| crystal | symmetry | functional | remark | result |
|---|---|---|---|---|
| Ag₃O | P-31m | r²SCAN + SOC | The undoped crystal's own electrons and holes change the coefficient by 10 μV/K or more up to 10²¹ per cm³ at 300 K, up to 10²¹ at 600 K and up to 10²¹ at 900 K, and the second set's often at heavier doping and lower temperature too. Those values, of which some even have their sign reversed, hang on the overlap, and on giving electrons and holes the same relaxation time. r2SCAN can close a real gap. HSE06 gives these bands no gap | undoped carriers of each sign (300 K) 5.1e+20 per cm³; undoped carriers of each sign (600 K) 5.6e+20 per cm³; undoped carriers of each sign (900 K) 6.4e+20 per cm³ |
| HfGeTe | P4/nmm | HSE06 + SOC | - | undoped carriers of each sign (300 K) 7e+20 per cm³; undoped carriers of each sign (600 K) 7.3e+20 per cm³; undoped carriers of each sign (900 K) 7.7e+20 per cm³ |
| Cu₂ZnTiS₄ | I-42m | HSE06 + SOC | - | undoped carriers of each sign (900 K) 1.5e+16 per cm³ |
| BaIn | Cmcm | HSE06 + SOC | - | undoped carriers of each sign (300 K) 4.5e+20 per cm³; undoped carriers of each sign (600 K) 5.2e+20 per cm³; undoped carriers of each sign (900 K) 6.3e+20 per cm³ |